KRbCdSnCl₆ (R3) / PBEsol / atomic volume 29.2 Å³/atom
ordered Hf₀.₅Zr₀.₅S₂ (P2/m) / PET-OMAD-S+D3(BJ) (machine-learned potential) / atomic volume 20.6 Å³/atom
Zr₂PdAs₃ (P4̄m2) / HISS / atomic volume 18.6 Å³/atom
TiMoRuPt (Pmmm) / r2SCAN / ΔEf -0.43 eV/atom